Simulation summary

Task: estimate the HSE06 hybrid DFT result for a Ni substitutional on Fe (Ni_Fe) in Fe₂B₃ (No. 194) (dopant: Ni, 6.25%).
Answer: density of states within about 0.4 eV of the Fermi level 0.188 states/eV per atom

Task: estimate the HISS result for neutral antisite Ti on the Te sublattice (Ti_Te) (site 2 of 7) in Zr₃TiSeTe₇ (No. 156) (36-site supercell).
Answer: density of states within about 0.4 eV of the Fermi level 0.331 states/eV per atom

Task: estimate the DFT (PBEsol) result for BaCuN (P42/mmc).
Answer: density of states within about 0.4 eV of the Fermi level 0.313 states/eV per atom

Task: estimate the DFT (PBEsol) result for NbPd9Al2 (P4/mmm).
Answer: density of states within about 0.4 eV of the Fermi level 0.493 states/eV per atom

Q: What does DFT-LDA give for TiPdGe (No. 189) (remark: doubtful: the average over energy may be far from the value at the Fermi level itself, and can even change the other way)?
A: The density of states within about 0.4 eV of the Fermi level is 0.666 states/eV per atom.

Q: What does HSE06 hybrid DFT give for a F substitutional on O (F_O) (5-fold site) in güggenite (MgCu₂O₃) (dopant: F, 8.33%)?
A: The density of states within about 0.4 eV of the Fermi level is 0.192 states/eV per atom.

Q: What does r2SCAN meta-GGA give for Ni₂BiSbO₈ (No. 44)?
A: The density of states within about 0.4 eV of the Fermi level is 0.110 states/eV per atom, the spin polarisation near the Fermi level is 94.74 %, the largest spin moment on one atom is 1.053 μB and the energy of mixing from NiBiO4 and NiSbO4 in the I41md structure is 6.347 meV/atom.

Task: estimate the HSE06 hybrid DFT result for a P substitutional on Sb (P_Sb) in SnSbTe₃ (No. 11) (1 in every 8 substituted).
Answer: density of states within about 0.4 eV of the Fermi level 0.345 states/eV per atom